Computed values

PW91 gives the Hf3Sc (0001) surface in P63/mmc, #194 (5.0 Å film) an average DOS within approximately ±0.2 eV of the Fermi level of 1.740 states/eV per atom.
PBEsol predicts that the (100) surface of LaNiBP in P4/nmm (6.0 Å film) has a work function φ of 3.57 eV.
SCAN predicts that the (001) surface of Al in Fm-3m (16.1 Å film) (remark: doubtful: the k-mesh, or the interpolation on it, may be too coarse) has an average DOS within approximately ±0.2 eV of the Fermi level of 0.334 states/eV per atom.
PBE+D3(BJ) gives a sheet of GaTeCl in Pnnm (1 layer) a formation energy of -0.69 eV/atom.
WC predicts that a thin film exposing the (001) face of chromium (about 10 Å thick, with Mn for the outermost Cr) (remark: doubtful) has a work function φ of 4.08 eV.
PBE0 predicts that Al4In2WO12 in P1 (remark: doubtful: it includes the strain energy of another functional's geometry) has an energy relative to the composition-weighted average of Al6WO12 and In6WO12 in their R-3 forms of 37.88 meV/atom.
PBE predicts that NiMn2Pt2CoFe2 in C2/m, #12 has a net magnetic moment μ of 1.93 Bohr magnetons per atom.
revPBE+D3(BJ) gives the wurtzite gallium arsenide (10-10) surface (10.3 Å film) an electron affinity χ of 3.65 eV. Measurements on GaAs (F-43m) find an electron affinity of 4.07 eV (300 K).
PBE+D4 predicts that a F-on-O substitution (next to 3 In and 1 Zn) in IGZO in R3m, #160 (1 in 16) (remark: doubtful: it includes the strain energy of another functional's geometry) has a ΔE_sub of 0.13 eV.
PBE gives the C54 titanium disilicide (010) surface in Fddd, #70 (10.2 Å film) an average DOS within approximately ±0.2 eV of the Fermi level of 0.524 states/eV per atom.
SevenNet-l3i5 (machine-learned potential) predicts that a neutral Co-on-Si antisite in fluorite-type cobalt disilicide (24-atom cell, Co-rich) has an E_f of 0.58 eV.
LDA predicts that ScInO3 in C2/m, #12 (remark: doubtful: it includes the strain energy of another functional's geometry) has a formation energy of -2.90 eV/atom.
r2SCAN predicts that the NiCo2Ti3Si3 (110) surface in Amm2, #38 (3.5 Å film) has a work function φ of 3.90 eV.
WC predicts that the Ni5Ba2Ge4 (100) surface in C2/m, #12 (5.4 Å film) (remark: doubtful) has an average DOS within approximately ±0.2 eV of the Fermi level of 0.756 states/eV per atom.
PBE predicts that AlAuPt10P2 in Pmmm, #47 (remark: doubtful) has an average DOS within approximately ±0.4 eV of the Fermi level of 0.461 states/eV per atom.
AM05 gives MoWGe2Si2 in P1, #1 a cell volume per atom of 14.0 Å³ per atom.
PBEsol gives Mg4Ge4SN7 in P1, #1 (middle pair) a unit-cell edge length a of 7.842 Å, a b lattice parameter of 7.841 Å, a c lattice constant of 8.598 Å and a shortest S–S distance of 4.683 Å.
PBE gives a neutral S-on-Fe antisite in marcasite iron disulfide (under +2% of biaxial strain in the (001) plane, 24-atom cell, Fe-rich) an E_f of 6.20 eV.
optB86b-vdW gives a S-on-N substitution in NbTiN2 in I41/amd, #141 (6.25% S) an average DOS within approximately ±0.4 eV of the Fermi level of 0.434 states/eV per atom.
PBEsol predicts that the 2H-zinc sulfide (10-10) surface (6.6 Å film) has an E_vac − E_VBM of 5.97 eV. In the lab, ZnS (phase not stated) shows an ionisation energy of 7.5 eV.
r2SCAN predicts that neutral H at an interstitial site in normal spinel magnesium indium oxide (28-atom cell) (remark: doubtful) has a net magnetic moment of the simulation cell (spin only) of 0.213 Bohr magnetons and a largest on-site spin moment of 0.027 Bohr magnetons.
PET-MAD-S 1.6+D3(BJ) (machine-learned potential) gives the alpha-lithium oxide (111) surface (10.7 Å film) a surface energy σ of 1.02 J/m2.
SevenNet-0 (machine-learned potential) gives SnMg2SiN4 in I-4, #82 an elastic stiffness c44 of 111.6 GPa.
PBEsol gives a neutral Co monovacancy in hexagonal barium cobaltite (30-atom cell, from the pure elements) an E_f of 5.10 eV.